HfTi4S3Se7 (P3m1, #156), -2.4% (0001) biaxial strain
functional: r²SCAN+D3(BJ)
lattice parameter along the a axis: 3.460 Å
lattice constant c: 30.21 Å
ρ: 5.401 g/cm3
nearest-neighbor distance averaged over all atoms: 2.500 Å
min. Ti–1NN distance: 2.406 Å
distance from Ti to its farthest first-shell neighbor: 2.555 Å

PdRuSi2 (P21/m, #11), -1% (001) biaxial strain
functional: PBE
lattice parameter along the a axis: 5.588 Å
b-axis length: 3.091 Å
lattice constant c: 6.531 Å
ρ: 7.763 g/cm3
nearest-neighbor distance averaged over all atoms: 2.428 Å
min. Si–1NN distance: 2.407 Å

Ti4AlN3 (P63/mmc), +2% biaxial strain in the (0001) plane
functional: PBEsol
lattice parameter along the a axis: 3.024 Å
lattice constant c: 22.98 Å
ρ: 4.754 g/cm3
nearest-neighbor distance averaged over all atoms: 2.181 Å
min. Al–1NN distance: 2.822 Å
distance from Al to its farthest first-shell neighbor: 3.024 Å
expt.: unstrained Ti4AlN3 (P63/mmc): density 4.76 g/cm³ (theoretical density from lattice parameters); unstrained Ti4AlN3 (hexagonal, P63/mmc): a = 2.991, c = 23.4 Å

Sc3TiN4 (Pm-3m, #221), +1% strain applied along the [111] axis
functional: PBEsol
lattice parameter along the a axis: 4.401 Å
ρ: 4.652 g/cm3
nearest-neighbor distance averaged over all atoms: 2.200 Å
min. Sc–1NN distance: 2.200 Å
distance from Sc to its farthest first-shell neighbor: 2.200 Å
average Poisson strain: -0.188 %

Ge3SiO8 (P2/m, #10)
functional: r2SCAN
lattice parameter along the a axis: 4.354 Å
b-axis length: 2.827 Å
lattice constant c: 8.727 Å
ρ: 5.782 g/cm3
nearest-neighbor distance averaged over all atoms: 1.835 Å
conventional unit-cell parameter β: 90.36 degrees

IrV3O6 (R3m, #160), +3% (0001) biaxial strain
functional: PBE
lattice parameter along the a axis: 6.259 Å
lattice constant c: 18.49 Å
ρ: 3.503 g/cm3
nearest-neighbor distance averaged over all atoms: 1.789 Å
min. O–1NN distance: 1.722 Å
distance from O to its farthest first-shell neighbor: 1.875 Å

LiCa2LaTi4O12 (I4/mmm), at 8 GPa
functional: LDA
lattice parameter along the a axis: 5.332 Å
lattice constant c: 15.09 Å
ρ: 4.717 g/cm3
nearest-neighbor distance averaged over all atoms: 2.035 Å
min. Li–1NN distance: 2.666 Å
distance from Li to its farthest first-shell neighbor: 2.713 Å

ZnC2Se2 (Pc, #7), -2.4% (010) biaxial strain
functional: PBEsol
lattice parameter along the a axis: 5.105 Å
b-axis length: 4.480 Å
lattice constant c: 6.677 Å
ρ: 5.630 g/cm3
nearest-neighbor distance averaged over all atoms: 1.815 Å
min. Zn–1NN distance: 2.137 Å

ZnS (P3m1), +1.6% uniaxial strain along [1-100]
functional: r2SCAN
lattice parameter along the a axis: 3.849 Å
lattice constant c: 31.03 Å
ρ: 4.111 g/cm3
nearest-neighbor distance averaged over all atoms: 2.335 Å
min. S–1NN distance: 2.333 Å
distance from S to its farthest first-shell neighbor: 2.348 Å
expt.: unstrained ZnS (phase not stated): density 4.09 g/cm³ (298 K, CVD)

chalcopyrite copper indium diselenide, -1% (001) biaxial strain
functional: PBEsol
lattice parameter along the a axis: 5.710 Å
lattice constant c: 11.76 Å
ρ: 5.826 g/cm3
nearest-neighbor distance averaged over all atoms: 2.447 Å
min. Cu–1NN distance: 2.391 Å
distance from Cu to its farthest first-shell neighbor: 2.391 Å
expt.: unstrained CuInSe2 (I-42d): density 5.75 g/cm³; unstrained CuInSe2 (chalcopyrite, I-42d): a = 5.8, c = 11.5 Å

TiPtSe4 (P2/m, #10)
functional: rVV10
lattice parameter along the a axis: 5.858 Å
b-axis length: 3.715 Å
lattice constant c: 6.235 Å
ρ: 6.841 g/cm3
nearest-neighbor distance averaged over all atoms: 2.583 Å
conventional unit-cell parameter β: 91.15 degrees

InGa2BN4 (P3m1, #156), P = 12 GPa
functional: r2SCAN
lattice parameter along the a axis: 3.067 Å
lattice constant c: 10.24 Å
ρ: 6.395 g/cm3
nearest-neighbor distance averaged over all atoms: 1.794 Å
min. In–1NN distance: 2.029 Å
distance from In to its farthest first-shell neighbor: 2.087 Å

MgZnSe2 (P3m1, #156), +0.8% (0001) biaxial strain
functional: PBEsol
lattice parameter along the a axis: 4.118 Å
lattice constant c: 6.671 Å
ρ: 4.196 g/cm3
nearest-neighbor distance averaged over all atoms: 2.481 Å
min. Mg–1NN distance: 2.536 Å
distance from Mg to its farthest first-shell neighbor: 2.585 Å

As2OSe2 (P4/nmm)
functional: PBE+D3(BJ)
lattice parameter along the a axis: 3.689 Å
lattice constant c: 13.59 Å
ρ: 5.814 g/cm3
nearest-neighbor distance averaged over all atoms: 2.351 Å

MgAgZn2 (Fm-3m, #225)
functional: PBEsol
lattice parameter along the a axis: 6.318 Å
ρ: 6.924 g/cm3
nearest-neighbor distance averaged over all atoms: 2.736 Å
min. Zn–1NN distance: 2.736 Å
distance from Zn to its farthest first-shell neighbor: 2.736 Å

Ta5NbN6 (P-62m)
functional: r2SCAN
lattice parameter along the a axis: 5.211 Å
lattice constant c: 5.823 Å
ρ: 13.12 g/cm3
nearest-neighbor distance averaged over all atoms: 2.087 Å